First-principles data

- h-ZrRuAs: r2SCAN+rVV10 bulk modulus K 207 GPa
- tetragonal Na2In3 (P4/m, No. 83): r²SCAN bulk modulus K 28 GPa
- GdPd2In (Fm-3m): r²SCAN bulk modulus K 110 GPa
- monoclinic MoNi (P21/m, No. 11), nonmagnetic calculation: r²SCAN bulk modulus K 258 GPa